Calculated properties

Q: What does r²SCAN+rVV10 give for the etch step (*O)3SiF + HF(g) + HF(g) → (*O)2SiF2 + *OH + HF(g) (HF breaking the Si-O back bond, with a second HF as the proton's relay) on α-cristobalite SiO2(101) with 4.9 NH2 per nm² (1.63 nm² cell) (remark: the surface is metastable, as it has a lower form)?
A: The highest occupied level of the slab (before the step, relative to vacuum) is -5.86 eV, the lowest unoccupied level of the slab (before the step, relative to vacuum) is -0.60 eV, the highest occupied level of the slab (after the step, with any gaseous product gone, relative to vacuum) is -6.02 eV and the lowest unoccupied level of the slab (after the step, with any gaseous product gone, relative to vacuum) is -0.76 eV.

Q: What does r²SCAN+rVV10 give for the etch step H2O2(g) → H2O (near the surface, with no covalent bond to it) + O (on the site's own Si and its neighbour Si), with the surface's Si-Si (the named bond) parted (the first reaction of H2O2 near the Si-Si chain bond of (*Si)(*SiH)2Si(OH)) on H-covered Si(110) with one adatom bound to each topmost Si (1.25 nm² cell) (remark: its k-points omit Γ, so the gap may be too wide)?
A: The highest occupied level of the slab (before the step, relative to vacuum) is -5.38 eV and the lowest unoccupied level of the slab (before the step, relative to vacuum) is -3.31 eV.

Q: What does r²SCAN+rVV10 give for the etch step (*C)3Si(OH) + H2O(g) + H2O(g) → (*C)2Si(OH)2 + *CH + H2O(g) (H2O breaking the Si-C back bond, with a second H2O as the proton's relay) on H-terminated 4H-SiC(0001) (one H per surface Si atom) (0.98 nm² cell) (remark: on the hexagonally stacked one of this polytype's two terraces)?
A: The highest occupied level of the slab (before the step, relative to vacuum) is -6.02 eV and the lowest unoccupied level of the slab (before the step, relative to vacuum) is -3.20 eV.

Task: estimate the r²SCAN+rVV10 result for the etch step (*Ge)(*Si)(*SiF)GeF + F2(g) → (*Ge)(*SiF)GeF2 + *SiF (F2 breaking the Ge-Si back bond) on F-covered Si0.5Ge0.5(100) surface (2×1, 1 F on each dimer atom) (at the Ge that starts bonded to F at 1.75, Si at 2.40, Si at 2.47 and Ge at 2.44 Å, whose 2.40 Å bond breaks, 1.22 nm² cell) (remark: its k-points omit Γ, so the gap may be too wide; one random arrangement of the alloy).
Answer: highest occupied level of the slab (before the step, relative to vacuum) -7.05 eV, lowest unoccupied level of the slab (before the step, relative to vacuum) -5.64 eV, highest occupied level of the slab (after the step, with any gaseous product gone, relative to vacuum) -7.25 eV and lowest unoccupied level of the slab (after the step, with any gaseous product gone, relative to vacuum) -5.70 eV

Task: estimate the r²SCAN+rVV10 result for the reaction O-H* + ZrCl4 → O-ZrCl3* + HCl (first ligand exchange) on chlorinated alpha-Al2O3(0001), terminal Cl at 5.1 per nm² and bridging OH at 5.1 per nm² (1.37 nm² cell).
Answer: highest occupied level of the slab (before the step, relative to vacuum) -8.76 eV, lowest unoccupied level of the slab (before the step, relative to vacuum) -2.81 eV, highest occupied level of the slab (after the step, with any gaseous product gone, relative to vacuum) -7.89 eV and lowest unoccupied level of the slab (after the step, with any gaseous product gone, relative to vacuum) -4.46 eV

Task: estimate the r²SCAN+rVV10 result for the reaction H2O → OH* + H* (dissociative adsorption) on 2D h-BN (one layer) (1.35 nm² cell).
Answer: highest occupied level of the slab (before the step, relative to vacuum) -6.42 eV, lowest unoccupied level of the slab (before the step, relative to vacuum) -0.83 eV and change in the cell's outward dipole (at the transition state, from the surface before the step) 0.05 e Å

Q: What does r²SCAN+rVV10 give for the etch step (*N)2(*NH)HfF + HCl(g) → (*N)2HfClF···*NH2 (HCl adding across the Hf-N back bond (to *NH); Hf in place of the reacting Si atom; the site also has a dative bond to *NH) on NH2/NH-terminated β-Si3N4(0001) (6.0 NH2/nm², 6.0 NH/nm²) (1.50 nm² cell)?
A: The highest occupied level of the slab (before the step, relative to vacuum) is -4.55 eV, the lowest unoccupied level of the slab (before the step, relative to vacuum) is -0.71 eV, the highest occupied level of the slab (after the step, with any gaseous product gone, relative to vacuum) is -5.03 eV and the lowest unoccupied level of the slab (after the step, with any gaseous product gone, relative to vacuum) is -1.02 eV.

Task: estimate the r²SCAN+rVV10 result for the etch step (*N)(*O)2SiF + HF(g) + HF(g) → (*N)(*O)SiF2 + *OH + HF(g) (HF breaking the Si-O back bond, with a second HF as the proton's relay) on Si2N2O (amorphous, surface groups per nm²: 1.7 NH2, 3.4 OH, 3.4 NH) (at the Si that starts bonded to F at 1.59, O at 1.62, O at 1.62 and N at 1.70 Å, whose 1.62 Å bond breaks, 1.18 nm² cell) (remark: one patch of a glass that a learned potential made; one site of one small amorphous model; the surface is metastable, as it has a lower form).
Answer: highest occupied level of the slab (before the step, relative to vacuum) -6.01 eV, lowest unoccupied level of the slab (before the step, relative to vacuum) -1.52 eV, change in the cell's outward dipole (at the transition state, from the surface before the step) -0.23 e Å and Hirshfeld charge of the reacting O atom (at the transition state) -0.17 e

Task: estimate the r²SCAN+rVV10 result for a neutral Sb atom on N's site in clean (0001) surface of AlN with aluminum adatoms in a 2×2 pattern (1.00 nm² cell) (remark: includes a rearrangement of the surface; its k-points omit Γ, so the gap may be too wide).
Answer: highest occupied level of the slab (with Sb in the sixth atomic layer, relative to vacuum) -4.45 eV and lowest unoccupied level of the slab (with Sb in the sixth atomic layer, relative to vacuum) -3.00 eV

Q: What does r²SCAN+rVV10 give for the etch step *Ga + *AsH2 + HBr(g) → *Ga-Br + AsH3(g) (HBr turning AsH2 into AsH3, with its Br going to Ga; once the site has reacted with 2 HBr) on bare (110)-oriented In0.5Ga0.5As substrate (1.46 nm² cell) (remark: its k-points omit Γ, so the gap may be too wide; the alloy is an ordered stand-in)?
A: The highest occupied level of the slab (before the step, relative to vacuum) is -5.84 eV, the lowest unoccupied level of the slab (before the step, relative to vacuum) is -4.26 eV and the highest occupied level of the slab (after the step, with any gaseous product gone, relative to vacuum) is -6.06 eV.

Q: What does r²SCAN+rVV10 give for the etch step *AsH2 + *AsH → *As + AsH3(g) (AsH3 forming from AsH2 and a neighbouring AsH; once the site has reacted with 3 HCl) on bare (110)-oriented GaAs substrate (1.35 nm² cell) (remark: its k-points omit Γ, so the gap may be too wide; the initial surface may have a lower form)?
A: The highest occupied level of the slab (before the step, relative to vacuum) is -6.07 eV and the lowest unoccupied level of the slab (before the step, relative to vacuum) is -4.37 eV.

Q: What does r²SCAN+rVV10 give for the reaction ZrCl4 → ZrCl3* + Cl* (dissociative adsorption) on bare wurtzite ZnO(10-10) (1.34 nm² cell)?
A: The highest occupied level of the slab (before the step, relative to vacuum) is -5.91 eV, the lowest unoccupied level of the slab (before the step, relative to vacuum) is -4.68 eV and the change in the cell's outward dipole (at the transition state, from the surface before the step) is -0.25 e Å.

Task: estimate the r²SCAN+rVV10 result for the etch step (*Ge)(*GeH)2Ge• + Cl2(g) → (*Ge)(*GeH)2GeCl + Cl(g) (the dangling bond taking Cl from Cl2) on H-covered Ge(110) with one adatom bound to each topmost Ge (1.36 nm² cell) (remark: its k-points omit Γ, so the gap may be too wide).
Answer: highest occupied level of the slab (before the step, relative to vacuum) -4.88 eV and lowest unoccupied level of the slab (before the step, relative to vacuum) -4.07 eV

Q: What does r²SCAN+rVV10 give for the etch step HBr(g) → Br (on 1 Zr) + H (on 1 O) (HBr splitting its H-Br bond, starting over Zr and O) on hydroxylated monoclinic ZrO2(001), with 7.5 bridging OH per nm² (1.07 nm² cell)?
A: The highest occupied level of the slab (before the step, relative to vacuum) is -7.10 eV, the lowest unoccupied level of the slab (before the step, relative to vacuum) is -2.71 eV and the change in the cell's outward dipole (with the products adsorbed, from the surface before the step) is -0.20 e Å.

Q: What does r²SCAN+rVV10 give for the reaction O-H* + AlMe3 → O-AlMe2* + CH4 (first ligand exchange) on (OH + H)/AlN(10-10) at a coverage of one OH on each surface Al and one H on each surface N (0.93 nm² cell)?
A: The highest occupied level of the slab (before the step, relative to vacuum) is -6.95 eV, the lowest unoccupied level of the slab (before the step, relative to vacuum) is -1.85 eV and the change in the cell's outward dipole (at the transition state, from the surface before the step) is -0.37 e Å.

Q: What does r²SCAN+rVV10 give for a neutral P atom on C's site in 4H-SiC(11-20) with hydrogen surface termination (1.07 nm² cell) (remark: its k-points omit Γ, so the gap may be too wide)?
A: The highest occupied level of the slab (with P in the third atomic layer, relative to vacuum) is -2.64 eV, the lowest unoccupied level of the slab (with P in the third atomic layer, relative to vacuum) is -2.06 eV, the highest occupied level of the slab (with P in the fourth atomic layer, relative to vacuum) is -2.65 eV and the lowest unoccupied level of the slab (with P in the fourth atomic layer, relative to vacuum) is -2.08 eV.